Q: What does harmonic transition-state theory on optB88-vdW//rev-vdW-DF2 give for the reaction WF6* + Si* → WF5* + SiF* on the W(110) surface (remark: the same calculation in rev-vdW-DF2 missed its lab check on barriers; an adsorbed state has a lower form, perhaps behind a barrier)?
A: The log₁₀(k1/s⁻¹), forward step, per site with θ = 1 for each adsorbed reactant, T = 200 °C is 5.7, the log₁₀(k1/s⁻¹), forward step, per site with θ = 1 for each adsorbed reactant, T = 300 °C is 7.0 and the log₁₀(k1/s⁻¹), forward step, per site with θ = 1 for each adsorbed reactant, T = 400 °C is 7.9.

Task: estimate the r2SCAN+rVV10 result for the reaction MoO2Cl2 → MoO2Cl* + Cl* (dissociative adsorption) on TiN(100) clean surface (1.16 nm² cell).
Answer: net charge of the reacting Ti atom from Bader analysis of the transition state 1.86 e, net charge of the reacting Mo atom from Bader analysis of the transition state 1.72 e and net charge of the reacting Cl atom from Bader analysis of the transition state -0.72 e